bare W(110) surface, Cl atom (in Cl3MoO; bonded to Mo, and to W of the surface) of the adsorbed product of the step MoOCl4 → MoOCl3* + Cl*, coverage 0.88 × 10¹⁴ cm⁻² by RPBE ΔSCF on r2SCAN+rVV10 geometries (remark: its lab check passed, but had no case like this; not fully relaxed in its magnetic state; the product may have lower forms) => Cl 2p3/2 core-electron binding energy (CEBE) from EF on a scale anchored to one measured line 198.74 eV
OH-terminated α-cristobalite SiO2(101), 4.9 single SiOH/nm², reaction O-H* + W(NtBu)2(NMe2)2 → O-W(NtBu)2(NMe2)* + HNMe2 (first ligand exchange), 1.63 nm² slab cell by RPBE//r2SCAN+rVV10 (remark: not checked against measurements) => binding energy before reaction (negative if bound) 0.36 eV, reaction energy from separated reactants to separated products -0.35 eV, reaction energy ΔE, separated reactants → separated products, at the most favorable site found -0.31 eV, reaction energy from separated reactants to adsorbed products, before desorption 0.52 eV, desorption energy of the gas-phase product -0.88 eV